Simulation summary

When Ni at the (20-21)[1-210] symmetric tilt grain boundary in hcp Ru (substituting for Ru, 4.18 solute atoms per nm²) is calculated with r2SCAN meta-GGA, the nearest-neighbor Ni-Ru distance (shortest) is 2.34 Å, the smallest distance between two Ni atoms is 2.70 Å, the Q<sub>Bader</sub> of solute Ni is 0.00 e and the Δδ<sub>n</sub> (normal expansion, relative to clean GB) is -0.09 Å.